Relaxed structures from a DFT study of these cases, among others:
- the reaction 1/2 Cl2(g) → Cl(surface) on initially bare GaN(10-10), after adsorbing 2.0 Cl per nm²
- the reaction Cl(g) → Cl(surface) on initially bare GaN(10-10), after adsorbing 2.0 Cl per nm²
- the reaction HCl(g) → Cl(surface) + 1/2 H2(g) on initially bare GaN(10-10), after adsorbing 2.0 Cl per nm²
- the reaction 1/2 Cl2(g) → Cl(surface) on initially bare GaN(10-10), after adsorbing 4.1 Cl per nm²
- the reaction Cl(g) → Cl(surface) on initially bare GaN(10-10), after adsorbing 4.1 Cl per nm²
- the reaction HCl(g) → Cl(surface) + 1/2 H2(g) on initially bare GaN(10-10), after adsorbing 4.1 Cl per nm²
- the removal of one surface atom as GaCl3(g) on initially bare GaN(10-10), after adsorbing 4.1 Cl per nm²
- the reaction 1/2 Cl2(g) → Cl(surface) on initially bare GaN(10-10), after adsorbing 6.1 Cl per nm²

They can include metastable forms and reference structures, such as a clean host or a free molecule. Learned potentials proposed many of the starting structures, and made any amorphous part.

The starting surface (48 Ga and 48 N atoms), relaxed in r2SCAN+rVV10 with the first 48 atoms held:
96
Lattice="10.8451 0 0 -4.9375 9.0948 0 0 0 29" pbc="T T F"
N 8.517 0.959 2
N 0.464 2.475 2
N 3.256 3.991 2
N 6.048 5.507 2
N -2.005 7.022 2
N 0.787 8.538 2
Ga 1.319 0.9 2.248
Ga 4.111 2.416 2.248
Ga 6.903 3.932 2.249
Ga -1.15 5.448 2.248
Ga 1.642 6.963 2.248
Ga 4.434 8.479 2.248
Ga 6.825 0.746 2.797
Ga -1.228 2.262 2.797
Ga 1.564 3.777 2.797
Ga 4.356 5.293 2.797
Ga -3.697 6.809 2.797
Ga -0.904 8.325 2.797
N 3.105 0.939 2.881
N 5.897 2.455 2.882
N -2.155 3.97 2.882
N 0.637 5.486 2.881
N 3.429 7.002 2.881
N -4.624 8.518 2.881
N 7.118 0.207 4.729
N -0.935 1.723 4.729
N 1.857 3.238 4.729
N 4.649 4.754 4.729
N -3.404 6.27 4.729
N -0.612 7.786 4.729
Ga -0.011 0.02 4.779
Ga 2.781 1.536 4.779
Ga 5.574 3.052 4.779
Ga -2.48 4.567 4.779
Ga 0.313 6.083 4.779
Ga 3.105 7.599 4.779
N 1.699 0.199 5.649
Ga 8.215 1.515 5.622
N 4.491 1.715 5.649
Ga 0.163 3.03 5.622
N 7.283 3.232 5.65
Ga 2.955 4.546 5.622
N -0.77 4.747 5.649
Ga 5.747 6.062 5.622
N 2.023 6.262 5.649
Ga -2.306 7.577 5.622
N 4.815 7.778 5.649
Ga 0.486 9.093 5.622
Ga 1.397 0.756 7.509
N 8.518 0.958 7.482
Ga 4.189 2.273 7.509
N 0.465 2.473 7.482
Ga 6.981 3.788 7.51
N 3.257 3.989 7.482
Ga -1.072 5.304 7.509
N 6.049 5.505 7.482
Ga 1.72 6.82 7.509
N -2.004 7.021 7.482
Ga 4.512 8.336 7.509
N 0.788 8.537 7.482
Ga 6.808 0.778 8.352
N 3.091 0.965 8.403
Ga -1.245 2.294 8.352
N 5.883 2.481 8.403
Ga 1.547 3.81 8.351
N -2.17 3.997 8.403
Ga 4.339 5.326 8.351
N 0.622 5.513 8.402
Ga -3.714 6.842 8.352
N 3.414 7.029 8.402
Ga -0.922 8.357 8.352
N -4.639 8.544 8.403
N 7.131 0.182 10.251
Ga 2.798 1.505 10.335
N -0.922 1.698 10.25
Ga 5.59 3.021 10.335
N 1.87 3.214 10.251
Ga -2.463 4.537 10.335
N 4.662 4.73 10.251
Ga 0.329 6.052 10.336
N -3.391 6.246 10.25
Ga 3.121 7.569 10.336
N -0.599 7.761 10.251
Ga -4.932 9.084 10.335
Ga 5.344 0.144 10.883
Ga 8.136 1.66 10.883
Ga 0.083 3.175 10.883
Ga 2.876 4.691 10.883
Ga 5.668 6.207 10.882
Ga -2.385 7.723 10.883
N 1.697 0.203 11.132
N 4.49 1.718 11.132
N 7.282 3.235 11.132
N -0.771 4.75 11.132
N 2.021 6.266 11.132
N 4.813 7.782 11.132

The surface at one coverage (2 Cl, 48 Ga and 48 N atoms), relaxed in r2SCAN+rVV10 with the first 48 atoms held:
98
Lattice="10.8451 0 0 -4.9375 9.0948 0 0 0 29" pbc="T T F"
N 8.517 0.959 2
N 0.464 2.475 2
N 3.256 3.991 2
N 6.048 5.507 2
N -2.005 7.022 2
N 0.787 8.538 2
Ga 1.319 0.9 2.248
Ga 4.111 2.416 2.248
Ga 6.903 3.932 2.249
Ga -1.15 5.448 2.248
Ga 1.642 6.963 2.248
Ga 4.434 8.479 2.248
Ga 6.825 0.746 2.797
Ga -1.228 2.262 2.797
Ga 1.564 3.777 2.797
Ga 4.356 5.293 2.797
Ga -3.697 6.809 2.797
Ga -0.904 8.325 2.797
N 3.105 0.939 2.881
N 5.897 2.455 2.882
N -2.155 3.97 2.882
N 0.637 5.486 2.881
N 3.429 7.002 2.881
N -4.624 8.518 2.881
N 7.118 0.207 4.729
N -0.935 1.723 4.729
N 1.857 3.238 4.729
N 4.649 4.754 4.729
N -3.404 6.27 4.729
N -0.612 7.786 4.729
Ga -0.011 0.02 4.779
Ga 2.781 1.536 4.779
Ga 5.574 3.052 4.779
Ga -2.48 4.567 4.779
Ga 0.313 6.083 4.779
Ga 3.105 7.599 4.779
N 1.699 0.199 5.649
Ga 8.215 1.515 5.622
N 4.491 1.715 5.649
Ga 0.163 3.03 5.622
N 7.283 3.232 5.65
Ga 2.955 4.546 5.622
N -0.77 4.747 5.649
Ga 5.747 6.062 5.622
N 2.023 6.262 5.649
Ga -2.306 7.577 5.622
N 4.815 7.778 5.649
Ga 0.486 9.093 5.622
Ga 1.396 0.758 7.509
N 8.522 0.967 7.488
Ga 4.187 2.279 7.511
N 0.466 2.472 7.474
Ga 6.976 3.785 7.501
N 3.247 3.99 7.488
Ga -1.077 5.314 7.489
N 6.049 5.505 7.482
Ga 1.726 6.822 7.501
N -2.006 7.025 7.48
Ga 4.508 8.341 7.511
N 0.789 8.536 7.482
Ga 6.813 0.778 8.356
N 3.088 0.977 8.402
Ga -1.214 2.281 8.386
N 5.886 2.483 8.403
Ga 1.541 3.777 8.386
N -2.151 3.992 8.387
Ga 4.336 5.321 8.356
N 0.617 5.494 8.387
Ga -3.722 6.857 8.351
N 3.411 7.027 8.403
Ga -0.931 8.372 8.351
N 6.199 8.553 8.402
Ga 8.304 4.509 10.231
Ga 0.395 6.102 10.231
N 7.448 6.233 10.224
N -0.584 7.76 10.224
Ga 0.014 0 10.349
N 7.136 0.182 10.259
Ga 2.785 1.504 10.349
N -0.903 1.738 10.266
Ga 5.587 3.016 10.341
N 1.827 3.22 10.266
N 4.66 4.726 10.258
Ga 3.127 7.568 10.341
Ga 5.344 0.144 10.883
Ga 8.16 1.648 10.897
Ga 2.873 4.665 10.897
Ga 5.668 6.207 10.883
Ga -2.356 7.669 10.932
N 1.723 0.156 11.102
N 4.486 1.716 11.127
N 7.29 3.226 11.127
N -0.791 4.787 11.091
N 2.024 6.254 11.127
N 4.817 7.783 11.127
Ga 0.163 3.03 11.243
Cl -1.214 5.566 12.63
Cl 0.397 2.601 13.337

The surface at one coverage (2 Cl, 48 Ga and 48 N atoms, net moment 2 μB), relaxed in r2SCAN+rVV10 with the first 48 atoms held:
98
Lattice="10.8451 0 0 -4.9375 9.0948 0 0 0 29" pbc="T T F"
N 8.517 0.959 2
N 0.464 2.475 2
N 3.256 3.991 2
N 6.048 5.507 2
N -2.005 7.022 2
N 0.787 8.538 2
Ga 1.319 0.9 2.248
Ga 4.111 2.416 2.248
Ga 6.903 3.932 2.249
Ga -1.15 5.448 2.248
Ga 1.642 6.963 2.248
Ga 4.434 8.479 2.248
Ga 6.825 0.746 2.797
Ga -1.228 2.262 2.797
Ga 1.564 3.777 2.797
Ga 4.356 5.293 2.797
Ga -3.697 6.809 2.797
Ga -0.904 8.325 2.797
N 3.105 0.939 2.881
N 5.897 2.455 2.882
N -2.155 3.97 2.882
N 0.637 5.486 2.881
N 3.429 7.002 2.881
N -4.624 8.518 2.881
N 7.118 0.207 4.729
N -0.935 1.723 4.729
N 1.857 3.238 4.729
N 4.649 4.754 4.729
N -3.404 6.27 4.729
N -0.612 7.786 4.729
Ga -0.011 0.02 4.779
Ga 2.781 1.536 4.779
Ga 5.574 3.052 4.779
Ga -2.48 4.567 4.779
Ga 0.313 6.083 4.779
Ga 3.105 7.599 4.779
N 1.699 0.199 5.649
Ga 8.215 1.515 5.622
N 4.491 1.715 5.649
Ga 0.163 3.03 5.622
N 7.283 3.232 5.65
Ga 2.955 4.546 5.622
N -0.77 4.747 5.649
Ga 5.747 6.062 5.622
N 2.023 6.262 5.649
Ga -2.306 7.577 5.622
N 4.815 7.778 5.649
Ga 0.486 9.093 5.622
Ga 1.388 0.757 7.505
N 8.513 0.959 7.483
Ga 4.185 2.28 7.497
N 0.466 2.478 7.483
Ga 6.985 3.796 7.505
N 3.256 3.991 7.474
Ga -1.081 5.305 7.505
N 6.045 5.507 7.483
Ga 1.716 6.827 7.497
N -2.003 7.025 7.483
Ga 4.517 8.344 7.504
N 0.787 8.538 7.474
Ga 6.8 0.765 8.373
N 3.097 0.965 8.392
Ga -1.244 2.291 8.36
N 5.88 2.476 8.392
Ga 1.562 3.808 8.372
N -2.17 3.997 8.408
Ga 4.332 5.312 8.372
N 0.628 5.513 8.392
Ga -3.712 6.838 8.36
N 3.411 7.024 8.392
Ga -0.907 8.356 8.372
N -4.638 8.544 8.408
N 7.124 0.185 10.231
N 1.871 3.221 10.231
N 4.656 4.733 10.231
N -0.597 7.768 10.231
Ga 2.73 1.494 10.279
N -0.92 1.695 10.264
Ga 5.637 3.072 10.279
Ga -2.461 4.533 10.349
Ga 0.26 6.041 10.279
N -3.389 6.242 10.264
Ga 3.168 7.62 10.278
Ga -4.93 9.08 10.349
N 4.532 1.641 10.903
Ga 8.135 1.639 10.898
Ga 0.101 3.165 10.898
N 2.064 6.187 10.9
Ga 5.667 6.187 10.898
Ga -2.367 7.713 10.898
N 1.703 0.192 11.136
N 7.287 3.224 11.136
N -0.765 4.74 11.136
N 4.818 7.771 11.136
Ga 2.968 4.521 11.169
Ga 0.499 9.07 11.168
Cl 3.316 3.881 13.199
Cl 0.852 8.419 13.194

The surface at one coverage (4 Cl, 48 Ga and 48 N atoms), relaxed in r2SCAN+rVV10 with the first 48 atoms held:
100
Lattice="10.8451 0 0 -4.9375 9.0948 0 0 0 29" pbc="T T F"
N 8.517 0.959 2
N 0.464 2.475 2
N 3.256 3.991 2
N 6.048 5.507 2
N -2.005 7.022 2
N 0.787 8.538 2
Ga 1.319 0.9 2.248
Ga 4.111 2.416 2.248
Ga 6.903 3.932 2.249
Ga -1.15 5.448 2.248
Ga 1.642 6.963 2.248
Ga 4.434 8.479 2.248
Ga 6.825 0.746 2.797
Ga -1.228 2.262 2.797
Ga 1.564 3.777 2.797
Ga 4.356 5.293 2.797
Ga -3.697 6.809 2.797
Ga -0.904 8.325 2.797
N 3.105 0.939 2.881
N 5.897 2.455 2.882
N -2.155 3.97 2.882
N 0.637 5.486 2.881
N 3.429 7.002 2.881
N -4.624 8.518 2.881
N 7.118 0.207 4.729
N -0.935 1.723 4.729
N 1.857 3.238 4.729
N 4.649 4.754 4.729
N -3.404 6.27 4.729
N -0.612 7.786 4.729
Ga -0.011 0.02 4.779
Ga 2.781 1.536 4.779
Ga 5.574 3.052 4.779
Ga -2.48 4.567 4.779
Ga 0.313 6.083 4.779
Ga 3.105 7.599 4.779
N 1.699 0.199 5.649
Ga 8.215 1.515 5.622
N 4.491 1.715 5.649
Ga 0.163 3.03 5.622
N 7.283 3.232 5.65
Ga 2.955 4.546 5.622
N -0.77 4.747 5.649
Ga 5.747 6.062 5.622
N 2.023 6.262 5.649
Ga -2.306 7.577 5.622
N 4.815 7.778 5.649
Ga 0.486 9.093 5.622
Ga 1.388 0.772 7.49
N 8.518 0.957 7.482
Ga 4.194 2.276 7.5
N 0.468 2.488 7.487
Ga 6.975 3.799 7.513
N 3.257 3.987 7.475
Ga -1.078 5.302 7.5
N 6.043 5.515 7.492
Ga 1.712 6.836 7.49
N -2.002 7.019 7.475
Ga 4.513 8.334 7.492
N 0.774 8.542 7.487
Ga 6.795 0.789 8.355
N 3.078 0.957 8.389
Ga -1.248 2.31 8.355
N 5.877 2.491 8.404
Ga 1.569 3.814 8.387
N -2.174 4.008 8.404
Ga 4.339 5.293 8.389
N 0.637 5.519 8.389
Ga -3.687 6.823 8.388
N 3.411 7.011 8.386
Ga -0.938 8.34 8.387
N -4.622 8.538 8.386
N 7.142 0.177 10.229
Ga 2.873 1.567 10.243
N 9.922 1.686 10.229
N 1.906 3.254 10.249
Ga 0.237 6.024 10.243
Ga 3.181 7.611 10.233
N -0.652 7.753 10.249
Ga 5.845 9.057 10.233
N 4.626 4.737 10.269
N -3.377 6.28 10.269
Ga 5.583 3.019 10.358
Ga -2.458 4.542 10.358
Ga 8.138 1.656 10.884
Ga 5.689 6.169 10.912
Ga 5.373 0.059 10.952
Ga 0.139 3.106 10.952
N 1.679 0.244 11.089
N 4.519 1.657 11.101
N 7.284 3.229 11.121
N -0.736 4.692 11.101
N 1.996 6.303 11.089
N 4.824 7.762 11.115
Ga 2.958 4.552 11.246
Ga -2.313 7.578 11.246
Cl 1.251 1.026 12.625
Cl 1.574 7.089 12.625
Cl 3.238 4.166 13.339
Cl -2.142 7.133 13.338

The surface at one coverage (6 Cl, 48 Ga and 48 N atoms), relaxed in r2SCAN+rVV10 with the first 48 atoms held:
102
Lattice="10.8451 0 0 -4.9375 9.0948 0 0 0 29" pbc="T T F"
N 8.517 0.959 2
N 0.464 2.475 2
N 3.256 3.991 2
N 6.048 5.507 2
N -2.005 7.022 2
N 0.787 8.538 2
Ga 1.319 0.9 2.248
Ga 4.111 2.416 2.248
Ga 6.903 3.932 2.249
Ga -1.15 5.448 2.248
Ga 1.642 6.963 2.248
Ga 4.434 8.479 2.248
Ga 6.825 0.746 2.797
Ga -1.228 2.262 2.797
Ga 1.564 3.777 2.797
Ga 4.356 5.293 2.797
Ga -3.697 6.809 2.797
Ga -0.904 8.325 2.797
N 3.105 0.939 2.881
N 5.897 2.455 2.882
N -2.155 3.97 2.882
N 0.637 5.486 2.881
N 3.429 7.002 2.881
N -4.624 8.518 2.881
N 7.118 0.207 4.729
N -0.935 1.723 4.729
N 1.857 3.238 4.729
N 4.649 4.754 4.729
N -3.404 6.27 4.729
N -0.612 7.786 4.729
Ga -0.011 0.02 4.779
Ga 2.781 1.536 4.779
Ga 5.574 3.052 4.779
Ga -2.48 4.567 4.779
Ga 0.313 6.083 4.779
Ga 3.105 7.599 4.779
N 1.699 0.199 5.649
Ga 8.215 1.515 5.622
N 4.491 1.715 5.649
Ga 0.163 3.03 5.622
N 7.283 3.232 5.65
Ga 2.955 4.546 5.622
N -0.77 4.747 5.649
Ga 5.747 6.062 5.622
N 2.023 6.262 5.649
Ga -2.306 7.577 5.622
N 4.815 7.778 5.649
Ga 0.486 9.093 5.622
Ga 1.397 0.757 7.492
N 8.509 0.973 7.492
Ga 4.178 2.293 7.492
N 0.466 2.47 7.475
Ga 6.981 3.789 7.493
N 3.249 4.004 7.492
Ga -1.083 5.325 7.492
N 6.05 5.502 7.475
Ga 1.72 6.82 7.492
N -2.012 7.036 7.492
Ga 4.501 8.357 7.492
N 0.79 8.534 7.475
Ga 6.799 0.761 8.389
N 3.103 0.97 8.389
Ga -1.227 2.292 8.389
N 5.873 2.473 8.389
Ga 1.538 3.793 8.389
N -2.158 4.001 8.389
Ga 4.358 5.324 8.389
N 0.612 5.505 8.389
Ga 7.122 6.825 8.389
N 3.426 7.033 8.389
Ga -0.903 8.355 8.389
N 6.196 8.537 8.389
Ga 0.075 0.043 10.247
N 7.086 0.174 10.249
Ga 2.715 1.476 10.247
N -0.891 1.732 10.249
Ga 5.659 3.075 10.247
N 1.825 3.206 10.249
Ga 8.299 4.508 10.247
N 4.693 4.763 10.249
Ga 0.399 6.106 10.247
N 7.409 6.238 10.249
Ga 3.039 7.54 10.247
N -0.567 7.795 10.249
Ga 8.19 1.561 10.97
Ga 2.929 4.592 10.97
Ga -2.331 7.624 10.97
N 1.736 0.132 11.095
N 4.468 1.758 11.084
N 7.32 3.164 11.095
N -0.793 4.79 11.084
N 2.059 6.195 11.095
N 4.792 7.821 11.084
Ga 5.421 0.002 11.244
Ga 0.161 3.034 11.244
Ga 5.745 6.066 11.244
Cl 4.04 2.546 12.617
Cl -1.221 5.578 12.617
Cl 4.364 8.609 12.617
Cl 0.375 2.639 13.341
Cl 5.959 5.67 13.341
Cl 0.699 8.702 13.341

The surface at one coverage (6 Cl, 48 Ga and 48 N atoms), relaxed in r2SCAN+rVV10 with the first 48 atoms held:
102
Lattice="10.8451 0 0 -4.9375 9.0948 0 0 0 29" pbc="T T F"
N 8.517 0.959 2
N 0.464 2.475 2
N 3.256 3.991 2
N 6.048 5.507 2
N -2.005 7.022 2
N 0.787 8.538 2
Ga 1.319 0.9 2.248
Ga 4.111 2.416 2.248
Ga 6.903 3.932 2.249
Ga -1.15 5.448 2.248
Ga 1.642 6.963 2.248
Ga 4.434 8.479 2.248
Ga 6.825 0.746 2.797
Ga -1.228 2.262 2.797
Ga 1.564 3.777 2.797
Ga 4.356 5.293 2.797
Ga -3.697 6.809 2.797
Ga -0.904 8.325 2.797
N 3.105 0.939 2.881
N 5.897 2.455 2.882
N -2.155 3.97 2.882
N 0.637 5.486 2.881
N 3.429 7.002 2.881
N -4.624 8.518 2.881
N 7.118 0.207 4.729
N -0.935 1.723 4.729
N 1.857 3.238 4.729
N 4.649 4.754 4.729
N -3.404 6.27 4.729
N -0.612 7.786 4.729
Ga -0.011 0.02 4.779
Ga 2.781 1.536 4.779
Ga 5.574 3.052 4.779
Ga -2.48 4.567 4.779
Ga 0.313 6.083 4.779
Ga 3.105 7.599 4.779
N 1.699 0.199 5.649
Ga 8.215 1.515 5.622
N 4.491 1.715 5.649
Ga 0.163 3.03 5.622
N 7.283 3.232 5.65
Ga 2.955 4.546 5.622
N -0.77 4.747 5.649
Ga 5.747 6.062 5.622
N 2.023 6.262 5.649
Ga -2.306 7.577 5.622
N 4.815 7.778 5.649
Ga 0.486 9.093 5.622
N 0.457 2.477 7.421
Ga 1.421 0.781 7.462
N 8.504 0.949 7.496
Ga 4.176 2.253 7.547
Ga 6.944 3.789 7.502
N 3.246 3.985 7.506
Ga -1.06 5.337 7.502
N 6.027 5.502 7.504
Ga 1.744 6.85 7.525
N -1.995 7.023 7.468
Ga 4.493 8.323 7.481
N 0.808 8.555 7.488
Ga 9.577 2.328 8.252
Ga 1.528 3.825 8.325
N -4.598 8.493 8.264
N 5.884 2.475 8.399
N -2.163 4.022 8.395
N 0.633 5.509 8.44
Ga -3.672 6.787 8.383
Ga -0.914 8.365 8.366
Ga 6.808 0.775 8.462
N 3.045 0.951 8.451
Ga 4.316 5.31 8.456
N 3.438 7.058 8.461
Ga -4.811 9.01 10.041
N 0.043 2.819 10.11
N 1.301 2.784 10.05
N -0.542 7.748 10.142
N -0.74 1.676 10.152
Ga 5.559 3 10.33
Ga 8.272 4.499 10.25
N 4.638 4.732 10.272
Ga 0.542 6.155 10.294
N -3.335 6.266 10.306
N 7.18 0.219 10.371
Ga 3.194 7.622 10.401
Ga 2.705 1.418 10.468
N 4.45 1.681 11.028
Ga 5.332 0.07 11.113
Ga 8.259 1.652 11.108
N 7.291 3.2 11.091
Ga 5.762 6.061 11.109
N 2.146 6.295 11.188
Ga -2.158 7.594 11.181
N 5 7.839 11.161
N 1.601 0.021 11.275
Ga 3.205 4.855 11.638
Cl -0.842 4.947 11.756
Ga 6.025 8.766 12.593
Cl 2.283 3.304 12.841
Cl -0.708 8.122 13.04
Cl 9.369 1.271 13.144
Cl 5.063 5.348 13.172
Cl -4.089 8.035 14.441

The surface at one coverage (8 Cl, 48 Ga and 48 N atoms), relaxed in r2SCAN+rVV10 with the first 48 atoms held:
104
Lattice="10.8451 0 0 -4.9375 9.0948 0 0 0 29" pbc="T T F"
N 8.517 0.959 2
N 0.464 2.475 2
N 3.256 3.991 2
N 6.048 5.507 2
N -2.005 7.022 2
N 0.787 8.538 2
Ga 1.319 0.9 2.248
Ga 4.111 2.416 2.248
Ga 6.903 3.932 2.249
Ga -1.15 5.448 2.248
Ga 1.642 6.963 2.248
Ga 4.434 8.479 2.248
Ga 6.825 0.746 2.797
Ga -1.228 2.262 2.797
Ga 1.564 3.777 2.797
Ga 4.356 5.293 2.797
Ga -3.697 6.809 2.797
Ga -0.904 8.325 2.797
N 3.105 0.939 2.881
N 5.897 2.455 2.882
N -2.155 3.97 2.882
N 0.637 5.486 2.881
N 3.429 7.002 2.881
N -4.624 8.518 2.881
N 7.118 0.207 4.729
N -0.935 1.723 4.729
N 1.857 3.238 4.729
N 4.649 4.754 4.729
N -3.404 6.27 4.729
N -0.612 7.786 4.729
Ga -0.011 0.02 4.779
Ga 2.781 1.536 4.779
Ga 5.574 3.052 4.779
Ga -2.48 4.567 4.779
Ga 0.313 6.083 4.779
Ga 3.105 7.599 4.779
N 1.699 0.199 5.649
Ga 8.215 1.515 5.622
N 4.491 1.715 5.649
Ga 0.163 3.03 5.622
N 7.283 3.232 5.65
Ga 2.955 4.546 5.622
N -0.77 4.747 5.649
Ga 5.747 6.062 5.622
N 2.023 6.262 5.649
Ga -2.306 7.577 5.622
N 4.815 7.778 5.649
Ga 0.486 9.093 5.622
Ga 1.39 0.806 7.458
N 8.515 0.997 7.511
Ga 4.206 2.3 7.487
N 0.428 2.501 7.518
Ga 6.977 3.798 7.502
N 3.243 3.991 7.5
Ga -1.083 5.3 7.492
N 6.056 5.502 7.488
Ga 1.685 6.83 7.457
N -1.995 7.008 7.468
Ga 4.478 8.362 7.452
N 0.8 8.56 7.49
N 6.217 8.518 8.224
N 3.104 0.969 8.303
N 3.403 6.977 8.279
Ga 6.827 0.8 8.449
Ga 4.36 5.288 8.415
N 0.614 5.492 8.412
Ga -3.7 6.84 8.376
Ga -0.93 8.362 8.357
Ga 9.606 2.277 8.534
N 5.899 2.522 8.452
Ga 1.555 3.762 8.475
N -2.178 4.018 8.489
Ga 5.954 9.007 10.031
Ga 3.093 7.516 10.063
Ga 2.913 1.498 10.171
Ga 8.244 4.719 10.219
Ga 0.29 6.189 10.154
N -0.672 7.811 10.212
N 7.144 0.145 10.262
N 9.937 1.647 10.333
Ga 5.441 3.045 10.318
N 1.906 3.204 10.304
N 4.633 4.829 10.315
N -3.45 6.418 10.29
N 4.696 7.921 10.938
Ga 5.402 0.05 11.04
N 1.61 0.363 10.961
N 4.521 1.648 11.084
N 1.982 6.258 11.053
N 7.137 3.487 11.285
Ga 2.942 4.5 11.274
Ga 5.625 6.284 11.257
Ga -2.391 7.823 11.274
Ga 8.696 0.606 11.4
Ga 0.647 2.152 11.407
Cl -0.811 4.803 11.604
N 7.384 3.52 12.484
Cl 1.636 7.094 12.569
Cl 6.213 6.205 13.32
Cl -1.562 7.841 13.277
Cl 3.189 4.32 13.379
Cl 8.388 0.677 13.498
Cl 0.434 2.412 13.5
Cl 6.122 2.889 13.553

The surface at one coverage (8 Cl, 48 Ga and 48 N atoms), relaxed in r2SCAN+rVV10 with the first 48 atoms held:
104
Lattice="10.8451 0 0 -4.9375 9.0948 0 0 0 29" pbc="T T F"
N 8.517 0.959 2
N 0.464 2.475 2
N 3.256 3.991 2
N 6.048 5.507 2
N -2.005 7.022 2
N 0.787 8.538 2
Ga 1.319 0.9 2.248
Ga 4.111 2.416 2.248
Ga 6.903 3.932 2.249
Ga -1.15 5.448 2.248
Ga 1.642 6.963 2.248
Ga 4.434 8.479 2.248
Ga 6.825 0.746 2.797
Ga -1.228 2.262 2.797
Ga 1.564 3.777 2.797
Ga 4.356 5.293 2.797
Ga -3.697 6.809 2.797
Ga -0.904 8.325 2.797
N 3.105 0.939 2.881
N 5.897 2.455 2.882
N -2.155 3.97 2.882
N 0.637 5.486 2.881
N 3.429 7.002 2.881
N -4.624 8.518 2.881
N 7.118 0.207 4.729
N -0.935 1.723 4.729
N 1.857 3.238 4.729
N 4.649 4.754 4.729
N -3.404 6.27 4.729
N -0.612 7.786 4.729
Ga -0.011 0.02 4.779
Ga 2.781 1.536 4.779
Ga 5.574 3.052 4.779
Ga -2.48 4.567 4.779
Ga 0.313 6.083 4.779
Ga 3.105 7.599 4.779
N 1.699 0.199 5.649
Ga 8.215 1.515 5.622
N 4.491 1.715 5.649
Ga 0.163 3.03 5.622
N 7.283 3.232 5.65
Ga 2.955 4.546 5.622
N -0.77 4.747 5.649
Ga 5.747 6.062 5.622
N 2.023 6.262 5.649
Ga -2.306 7.577 5.622
N 4.815 7.778 5.649
Ga 0.486 9.093 5.622
N -2.017 7.022 7.448
Ga 1.404 0.725 7.516
N 8.496 0.952 7.502
Ga 4.195 2.266 7.513
N 0.462 2.452 7.472
Ga 6.937 3.795 7.5
N 3.281 4.003 7.495
Ga -1.085 5.343 7.49
N 6.027 5.507 7.502
Ga 1.749 6.856 7.504
Ga 4.507 8.33 7.508
N 0.813 8.553 7.469
Ga 9.561 2.337 8.222
Ga 1.542 3.842 8.211
Ga -0.903 8.33 8.339
N 3.093 0.946 8.375
N 5.875 2.493 8.402
N -2.16 4.012 8.397
N 0.628 5.493 8.37
Ga -3.685 6.798 8.396
N 3.436 7.04 8.433
N 6.199 8.51 8.407
Ga 6.783 0.779 8.471
Ga 4.345 5.32 8.501
N -0.56 7.666 10.092
Ga 8.217 4.464 10.247
Ga 0.517 6.115 10.223
N -3.345 6.237 10.238
N 7.105 0.131 10.31
Ga 2.956 1.205 10.349
Ga 5.498 3.014 10.343
Ga 3.169 7.576 10.336
Ga -4.718 8.774 10.334
Cl 1.749 3.203 10.416
N 4.661 4.777 10.365
Cl -0.862 1.77 10.47
N 4.59 1.575 11.058
N 7.193 3.236 11.121
N 2.084 6.296 11.14
Ga 0.4 8.984 11.141
N -3.117 9.093 11.112
Ga -2.163 7.514 11.174
Ga 5.86 6.009 11.262
N 4.864 7.725 11.284
Ga 7.756 1.549 11.379
Cl -0.795 4.777 11.616
Ga 3.136 4.875 11.597
N 8.31 0.8 13.036
Cl -0.616 7.945 13.014
Ga 4.67 8.268 13.156
Cl 3.26 3.696 13.349
Cl 6.607 5.789 13.289
Cl 0.373 0.203 14.112
N 8.221 1.481 14.068
Cl 3.399 6.987 14.303
N 8.15 2.058 15.028
